Calculated properties

Within DFT-LDA, trigonal NaLi₂IrH₆ (space group P3̄m1, no. 164) is found to have a formation energy per atom of -0.53 eV/atom.
Within r²SCAN, tetragonal HfSb (space group P4/nmm, no. 129) is found to have a volume of 23.2 A^3/atom.